Calculated properties

At the DFT-r2SCAN level, the (110) surface of full-Heusler LiPd₂Ge (6.4 Å slab) shows a vacuum work function of 4.0 eV.
At the DFT-PBE level, the point defect Mg(Bi) in a sheet of BiSbSeTe₂ (1-in-4 replacement) (remark: doubtful) shows a vacuum work function of 5.2 eV.
According to DFT-PBEsol, a slab model of the (100) surface of Lu₂Pd₂In (roughly 8 angstroms thick, using the ordered phase's crystallographic axes, outermost lutetium atoms replaced by lanthanum) has a vacuum work function of 2.7 eV.
According to DFT-PBE, the (110) surface of tetragonal Ti₂CN [P4/mmm] (6.4 Å slab) has a vacuum work function of 3.5 eV.
At the DFT-PBEsol level, the (110) surface of orthorhombic IrNi₂Au [Pmmm] (8.7 Å slab) shows a vacuum work function of 5.4 eV.
According to DFT-PBE, the (100) surface of orthorhombic MnAs [Pnma] (5.4 Å slab) has a vacuum work function of 4.6 eV.
At the DFT (LDA) level, the (11-20) surface of hexagonal Mo₃CrN₄ [P-6m2] (5.6 Å slab) (remark: doubtful) shows a vacuum work function of 4.7 eV.
At the DFT-r2SCAN level, the (110) surface of half-Heusler MnNiAs (6.0 Å slab) shows a vacuum work function of 4.5 eV.
According to DFT-r2SCAN, the (001) surface of orthorhombic Ta₃Ge₄Si₂ [C222] (6.7 Å slab) has a vacuum work function of 4.3 eV.
At the DFT (LDA) level, an isolated sheet of W₂SnMoS₆Se₂ (remark: doubtful) shows a vacuum work function of 5.8 eV.
According to DFT (LDA), the (10-10) surface of TiCrP [P-62m] (22.0 Å film) (remark: doubtful) has a vacuum work function of 4.1 eV.
According to DFT-PBE, the (100) surface of orthorhombic WCrSi₄ [Cmmm] (6.6 Å slab) (remark: doubtful) has a vacuum work function of 4.4 eV.
At the DFT-r2SCAN level, the (100) surface of PdNiGeSi [Pmn21] (6.8 Å film) shows a vacuum work function of 4.6 eV.
According to DFT (LDA), the (110) surface of potarite (PdHg) (6.3 Å slab) has a vacuum work function of 4.9 eV.
According to DFT-PBEsol, the (11-20) surface of rhombohedral WSiC₂ [R3m] (4.6 Å slab) has a vacuum work function of 4.7 eV.
At the DFT-PBEsol level, the (100) surface of orthorhombic TiNiGe₂ [Pmn2₁] (5.8 Å slab) shows a vacuum work function of 4.5 eV.